With rev-vdW-DF2, we obtain for SiH₂_ads on tungsten (110) a shortest bond from adsorbate Si to surface W of 2.47 Å, a shortest bond from adsorbate H to surface W of 1.83 Å and a longest Si-H bond length within the adsorbate of 1.74 Å.